Computed values

Calculations on SrTiRu₆Si₄ (P6/mmm) with SevenNet-0 (machine-learned potential) yield a volume of 16.0 Å³/atom.